Simulation summary

gaseous HfBr3, name: hafnium tribromide by ωB97X-D3(BJ) → Hf-Br distance (center to ligand) 2.467 Å, Br-Hf-Br angle 120 degrees